First-principles data

[r2SCAN] polar orthorhombic (Pca21) Hf0.25Zr0.75O2 with Ga on 12.5% of the cation sites and compensating vacancies on 3.12% of the O sites, stress-free, one quasi-random Zr21Hf7Ga4O62 cell (remark: not checked against measurements; the polar phase is strongly distorted): mean electronic dielectric constant = 4.77
[r2SCAN] P21/c monoclinic phase of HfO2 with Ba dopants on 3.12% of cation sites and Ta co-dopants on 6.25%, zero external stress, random alloy modelled by one Hf29Ta2BaO64 SQS (remark: not checked against measurements): mean electronic dielectric constant = 4.62
[r2SCAN+rVV10] monoclinic (P21/c) Hf0.5Zr0.5O2 with La on 3.12% of the cation sites and H on 1.56% of the anion sites, stress-free, one quasi-random Zr16Hf15LaO63H cell (remark: not checked against measurements): mean electronic dielectric constant = 4.75
[LDA] tetragonal (P42/nmc) ZrO2 with Ge on 6.25% of the cation sites and Sn on 6.25% of the cation sites, stress-free, one quasi-random Zr28Ge2Sn2O64 cell (remark: not checked against measurements; the cell is held, and may deform if free): mean electronic dielectric constant = 5.48
[r2SCAN+rVV10] ZrO2 in the tetragonal P42/nmc structure with Nd replacing 6.25% of the cations, charge-balanced by vacancies on 1.56% of the O sites, in-plane lattice fixed to the polar phase's (001) plane at 0% biaxial strain, most stable orientation of this phase, one Zr30Nd2O63 special quasirandom structure (remark: not checked against measurements): mean electronic dielectric constant = 5.01
[PBEsol] polar o-HfO2 co-doped on the cation sublattice with Sr (6.25%) and Ta (12.5%), zero external stress, random alloy modelled by one Hf26Ta4Sr2O64 SQS (remark: not checked against measurements): mean electronic dielectric constant = 5.21
[HSE06] aluminum- and chlorine-doped tetragonal ZrO2 (space group P42/nmc) with Al on 6.25% of the cation sites and Cl on 3.12% of the anion sites, zero external stress, random alloy modelled by one Zr30Al2O62Cl2 SQS (remark: not checked against measurements; the tetragonal cell is distorted, and is tetragonal only on average): mean electronic dielectric constant = 4.61